{"formula": "theta-Al2O3", "case": "oxygen vacancy paired with magnesium at the aluminum position, energetically preferred configuration in each charge state", "xc": "DD-r²SCAN", "remark": "its two charges lie on unlike sites or axes; not checked against measurements", "(+1/−1) thermodynamic transition level above the valence band edge [eV]": 4.95, "pressure coefficient of the (+1/-1) transition level relative to the valence band maximum [meV/GPa]": -8, "pressure coefficient of the energy separation from the (+1/-1) level up to the CBM [meV/GPa]": 53}
{"formula": "fluorinated monoclinic HfO2(-111) surface with 18.3 F atoms per nm²", "case": "one impact of a neutral 25 eV Kr atom, θ = 0°, impact point 0.1 Å from the uppermost Hf atom, impact parameter 0.54 Å to an F at +1.8 Å and 0.10 Å to an Hf at 0 Å relative to the top, Ts = 0 K, depth positive below the highest host atom, negative above", "xc": "r²SCAN molecular dynamics", "remark": "one trajectory, not a mean", "ΔPE at 1.3 fs [eV]": -0.01, "ΔPE at 9.8 fs [eV]": 0.13, "ΔPE at 18.4 fs [eV]": 1.59, "ΔPE at 29.1 fs [eV]": 6.60, "ΔPE at 41.1 fs [eV]": 5.21, "ΔPE at 56.6 fs [eV]": 8.49}